Calculated properties

Crystal  System  Method  Remark  Shortest Si-O bond distance [angstrom]  d_max(Si–O) [angstrom]  Bonded Si–C distance [angstrom]  Vertical position with respect to the top non-H surface atom prior to adsorption [angstrom]
OH-terminated amorphous SiO2 (4.1 OH nm⁻²)  Si atom (in a molecule with no bond to the surface; bonded to 3 O and C) of intact adsorbed Si(nPr)(OMe)3, surface concentration Γ = 0.69 nm⁻²  r2SCAN+rVV10  one small patch, and a learned potential made the glass; the surface is metastable, as it has a lower form  1.63  1.66  1.84  0.6